## Cu9ScCa2 (100) [#12], 4.1 Å film
r2SCAN results
mean distance to the nearest neighbour: 2.518 Å
distance between the film's outermost nuclei: 3.115 Å
shortest distance between two atoms: 2.373 Å

## Ag6Pt5, (100) slab, about 9 Å thick ({211} on the underlying cubic axes), with Pd for the outermost Pt
PBEsol results
mean distance to the nearest neighbour: 2.732 Å
height between the outermost atoms: 8.004 Å
distance from a replaced site to the nearest atom of the rest of the film: 2.716 Å

## BiIrP (001) [#14], 8.8 Å film
r2SCAN results
mean distance to the nearest neighbour: 2.411 Å
distance between the film's outermost nuclei: 7.559 Å
shortest distance between two atoms: 2.225 Å

## RhCa3Sr (001) [#2], 21.1 Å film
r2SCAN results
mean distance to the nearest neighbour: 2.826 Å
distance between the film's outermost nuclei: 20.82 Å
shortest distance between two atoms: 2.620 Å

## Sc2ZnGa [Fm-3m], (110) surface, 7.0 Å film
r2SCAN results
mean distance to the nearest neighbour: 2.864 Å
distance between the film's outermost nuclei: 4.764 Å
shortest distance between two atoms: 2.852 Å

## In5Co (100) [#140], 10.4 Å film
PBEsol results
mean distance to the nearest neighbour: 2.699 Å
distance between the film's outermost nuclei: 9.279 Å
shortest distance between two atoms: 2.633 Å

## Mn2V6Ti (100) [#12], 13.2 Å film
r2SCAN results
mean distance to the nearest neighbour: 2.428 Å
distance between the film's outermost nuclei: 11.88 Å
shortest distance between two atoms: 2.224 Å

## AlCoMn2 (110) [#99], 4.0 Å film
r2SCAN results
mean distance to the nearest neighbour: 2.470 Å
distance between the film's outermost nuclei: 2.913 Å
shortest distance between two atoms: 2.397 Å

## Co3Si, (100) slab, about 8 Å thick, with Rh for the outermost Co
PBEsol results
mean distance to the nearest neighbour: 2.413 Å
height between the outermost atoms: 6.201 Å
distance from a replaced site to the nearest atom of the rest of the film: 2.436 Å

## RhMn3, (111) slab, about 8 Å thick, with Ir for the outermost Mn
PBEsol results
mean distance to the nearest neighbour: 2.433 Å
height between the outermost atoms: 6.314 Å
distance from a replaced site to the nearest atom of the rest of the film: 2.512 Å

## CoIr2Ge4, (110) slab, about 10 Å thick (on the ordered crystal's own axes), with Al for the outermost Ge
PBEsol results
mean distance to the nearest neighbour: 2.342 Å
height between the outermost atoms: 8.351 Å
distance from a replaced site to the nearest atom of the rest of the film: 2.351 Å

## Ga2AuRhSr (110) [#129], 8.7 Å film
r2SCAN results
mean distance to the nearest neighbour: 2.640 Å
distance between the film's outermost nuclei: 6.904 Å
shortest distance between two atoms: 2.396 Å

## In3Pt2 (0001) [#164], 16.6 Å film
r2SCAN results
mean distance to the nearest neighbour: 2.756 Å
distance between the film's outermost nuclei: 15.03 Å
shortest distance between two atoms: 2.682 Å

## NiMoP (010) [#62], 10.9 Å film
r2SCAN results
mean distance to the nearest neighbour: 2.263 Å
distance between the film's outermost nuclei: 9.229 Å
shortest distance between two atoms: 2.195 Å

## Au10PdCu [#12]
PBEsol results
remark: doubtful: the k-mesh, or the interpolation on it, may be too coarse
mean distance to the nearest neighbour: 2.804 Å
lattice constant a: 7.989 Å
lattice constant b: 7.946 Å
lattice constant c: 6.472 Å
β of the conventional cell: 107.6 °

## K2CaBr4, (100) film, about 12 Å thick (on the ordered crystal's own axes), with Cl for the outermost Br
PBEsol results
mean distance to the nearest neighbour: 2.929 Å
height between the outermost atoms: 9.574 Å
distance from a replaced site to the nearest atom of the rest of the film: 2.730 Å

## WTaN2 (110) [#36], 8.1 Å film
r2SCAN results
mean distance to the nearest neighbour: 2.095 Å
distance between the film's outermost nuclei: 6.943 Å
shortest distance between two atoms: 2.010 Å

## Cu3SrSi2 (10-10) [#194], 10.4 Å film
r2SCAN results
mean distance to the nearest neighbour: 2.485 Å
distance between the film's outermost nuclei: 10.07 Å
shortest distance between two atoms: 2.239 Å

## CuTeSe (110) [#198], 8.9 Å film
PBEsol results
mean distance to the nearest neighbour: 2.481 Å
distance between the film's outermost nuclei: 8.817 Å
shortest distance between two atoms: 2.358 Å

## Ti4Mg2CN (11-20) [#164], 4.6 Å film
r2SCAN results
mean distance to the nearest neighbour: 2.247 Å
distance between the film's outermost nuclei: 3.072 Å
shortest distance between two atoms: 1.923 Å

## Sc2YSb3 (100) [#139], 6.3 Å film
r2SCAN results
mean distance to the nearest neighbour: 2.923 Å
distance between the film's outermost nuclei: 4.684 Å
shortest distance between two atoms: 2.847 Å

## SmOF (samarium oxide fluoride) [#62], (001) surface, 10.2 Å film
PBEsol results
mean distance to the nearest neighbour: 2.274 Å
distance between the film's outermost nuclei: 9.437 Å
shortest distance between two atoms: 2.197 Å

## Al2Zn4Sc3 (010) [#12], 6.5 Å film
r2SCAN results
mean distance to the nearest neighbour: 2.643 Å
distance between the film's outermost nuclei: 4.568 Å
shortest distance between two atoms: 2.535 Å

## WSeTe [C2/m], sheet, 4 layers
r2SCAN+D3(BJ) results
mean distance to the nearest neighbour: 2.614 Å
height between the outermost atoms: 24.24 Å
mean spacing of the layers: 6.836 Å